VASP (PBEsol with hybrid band edges) run on hexagonal 4H-SiC with Al at a doping level of 10^18.1 cm⁻³ (growth conditions: 1500 °C, anion share 1) finished: log10 of the free hole concentration p in cm⁻³ = 15.95, base-10 logarithm of the compensating charge per cubic centimeter = 13.32, chemical potential excess over saturation = -0.742 eV
Our DFT code (r2SCAN) run on CdTe with 25% MgTe, doped with 10^17.5 cm⁻³ As, grown at 500 °C with anion share 0.4 finished: log10 of the free hole concentration p in cm⁻³ = 17.10, base-10 logarithm of the compensating charge per cubic centimeter = 12.46, chemical potential excess over saturation = -0.151 eV
Our DFT code (r2SCAN) run on GaP:Be ([Be] = 10^19 cm⁻³, growth temperature 1000 °C, anion share 0.4) finished: log10 of the free hole concentration p in cm⁻³ = 19.00, acceptor level E_A = 0.0392 eV, base-10 logarithm of the compensating charge per cubic centimeter = 12.48, chemical potential excess over saturation = -0.657 eV
HSE06 defect energies in mass action run on GaSe:Zn ([Zn] = 10^18.5 cm⁻³, growth temperature 900 °C, anion share 0.85) finished: log10 of the free hole concentration p in cm⁻³ = 16.58, base-10 logarithm of the compensating charge per cubic centimeter = 16.36, decimal logarithm of the solubility in atoms per cubic centimetre = 18.03, chemical potential excess over saturation = 0.178 eV
VASP (PBEsol with hybrid band edges) run on SnSe:Na ([Na] = 10^19.83 cm⁻³, growth temperature 700 °C, anion share 1) finished: log10 of the free hole concentration p in cm⁻³ = 19.94, acceptor level E_A = 0.00163 eV, base-10 logarithm of the compensating charge per cubic centimeter = 16.23, decimal logarithm of the solubility in atoms per cubic centimetre = 20.44, chemical potential excess over saturation = -0.259 eV
HSE06 defect energies with mass action run on WS2 grown in a hydrogen ambient (10^−3.5 bar, 900 °C, anion share 0.3) with Ta at a doping level of 10^20.23 cm⁻³ and given a post-growth anneal at 425 °C (remark: hydrogen from H2 or its compound with the anion, whichever gives it the lower chemical potential) finished: log10 of the free hole concentration p in cm⁻³ = 19.30, decimal logarithm of the solubility in atoms per cubic centimetre = 20.61, chemical potential excess over saturation = -0.401 eV
Our DFT code (r2SCAN) run on Ge:Ga ([Ga] = 10^20.07 cm⁻³) grown at 800 °C finished: log10 of the free hole concentration p in cm⁻³ = 20.07, decimal logarithm of the solubility in atoms per cubic centimetre = 20.88, chemical potential excess over saturation = -0.608 eV
VASP (PBEsol with hybrid band edges) run on CuI with 20% CuBr, doped with 10^16.5 cm⁻³ Li, grown at 260 °C with anion share 0.92 finished: log10 of the free hole concentration p in cm⁻³ = 18.82, base-10 logarithm of the compensating charge per cubic centimeter = 17.46
HSE06 defect energies in mass action run on MoS2:Nb ([Nb] = 10^19.5 cm⁻³, growth temperature 700 °C, anion share 0.7) finished: log10 of the free hole concentration p in cm⁻³ = 18.40, chemical potential excess over saturation = -0.419 eV
Our DFT code (r2SCAN) run on WSe2:Nb ([Nb] = 10^20.6 cm⁻³, growth temperature 1100 °C, anion share 0) finished: log10 of the free hole concentration p in cm⁻³ = 20.60, acceptor level E_A = 0.0823 eV, chemical potential excess over saturation = -0.265 eV
VASP (PBEsol) run on GaAs:Zn ([Zn] = 10^16.5 cm⁻³, growth temperature 800 °C, anion share 0.05) finished: log10 of the free hole concentration p in cm⁻³ = 17.18, base-10 logarithm of the compensating charge per cubic centimeter = 12.37, chemical potential excess over saturation = -1.10 eV
HSE (33% exact exchange) defect energies in mass action run on SnS:Li ([Li] = 10^19 cm⁻³, growth temperature 450 °C, anion share 1) finished: log10 of the free hole concentration p in cm⁻³ = 19.12, base-10 logarithm of the compensating charge per cubic centimeter = 13.52, decimal logarithm of the solubility in atoms per cubic centimetre = 19.83, chemical potential excess over saturation = -0.240 eV
VASP (PBEsol with hybrid band edges) run on GaSb:Mg ([Mg] = 10^18.95 cm⁻³, growth temperature 700 °C, anion share 0.5) finished: log10 of the free hole concentration p in cm⁻³ = 19.00, acceptor level E_A = 0.0102 eV, base-10 logarithm of the compensating charge per cubic centimeter = 15.74, chemical potential excess over saturation = -0.185 eV
HSE (33% exact exchange) defect energies in mass action run on ZnTe:P ([P] = 10^19.1 cm⁻³, growth temperature 1000 °C, anion share 0.27) finished: log10 of the free hole concentration p in cm⁻³ = 19.10, chemical potential excess over saturation = -0.254 eV
VASP (PBEsol with hybrid band edges) run on AlAs:Cd ([Cd] = 10^19 cm⁻³, growth temperature 900 °C, anion share 0.3) finished: log10 of the free hole concentration p in cm⁻³ = 17.70, decimal logarithm of the solubility in atoms per cubic centimetre = 17.68, chemical potential excess over saturation = 0.450 eV
VASP (PBEsol with hybrid band edges) run on GaSb with 10% GaAs, doped with 10^20.6 cm⁻³ Zn, grown at 700 °C with anion share 0.8 finished: log10 of the free hole concentration p in cm⁻³ = 20.52, chemical potential excess over saturation = 0.0947 eV
VASP (PBEsol with hybrid band edges) run on ZnTe:As,S ([As] = 10^19.42 cm⁻³, [S] = 10^20.7 cm⁻³) grown at 770 °C with anion share 0.3 finished: log10 of the free hole concentration p in cm⁻³ = 19.40, acceptor level E_A = 0.0495 eV, base-10 logarithm of the compensating charge per cubic centimeter = 17.94, chemical potential excess over saturation = 0.176 eV
VASP (PBEsol with hybrid band edges) run on GaP:Zn ([Zn] = 10^19.7 cm⁻³, growth temperature 1000 °C, anion share 0.6) finished: log10 of the free hole concentration p in cm⁻³ = 19.45, base-10 logarithm of the compensating charge per cubic centimeter = 19, chemical potential excess over saturation = -0.0347 eV
VASP (PBEsol with hybrid band edges) run on GaP:Zn ([Zn] = 10^18.5 cm⁻³, growth temperature 1000 °C, anion share 1) finished: log10 of the free hole concentration p in cm⁻³ = 17.82, decimal logarithm of the solubility in atoms per cubic centimetre = 19.35, chemical potential excess over saturation = -0.348 eV
VASP (PBEsol) run on GaAs with 30% GaP, doped with 10^16.6 cm⁻³ Be, grown at 720 °C with anion share 0.4 finished: log10 of the free hole concentration p in cm⁻³ = 16.59, decimal logarithm of the solubility in atoms per cubic centimetre = 20.44, chemical potential excess over saturation = -1.12 eV
VASP (PBEsol with hybrid band edges) run on diamond (C), doped with 10^20.38 cm⁻³ B and 10^19 cm⁻³ N, grown at 1700 °C with 10^−3 bar of hydrogen, annealed at 575 °C (remark: hydrogen from H2 or its compound with the anion, whichever gives it the lower chemical potential) finished: log10 of the free hole concentration p in cm⁻³ = 19.07, decimal logarithm of the solubility in atoms per cubic centimetre = 16.64, chemical potential excess over saturation = 0.464 eV
VASP (PBEsol with hybrid band edges) run on Ga- and Sn-doped GeSi (45% Si, [Ga] = 10^19.5 cm⁻³, [Sn] = 10^20 cm⁻³) grown at 600 °C finished: log10 of the free hole concentration p in cm⁻³ = 19.50, acceptor level E_A = 0.0239 eV, base-10 logarithm of the compensating charge per cubic centimeter = 12.03, chemical potential excess over saturation = -0.0487 eV
HSE (25% exact exchange in Si, 33% in Ge) defect energies with mass action run on germanium grown at 900 °C with gallium and tin doping concentrations of 10^19.92 and 10^20 cm⁻³ finished: log10 of the free hole concentration p in cm⁻³ = 19.92
VASP (PBEsol with hybrid band edges) run on CuI:Zn ([Zn] = 10^15 cm⁻³, growth temperature 200 °C, anion share 1) finished: log10 of the free hole concentration p in cm⁻³ = 19.03, acceptor level E_A = 0.150 eV, base-10 logarithm of the compensating charge per cubic centimeter = 16.09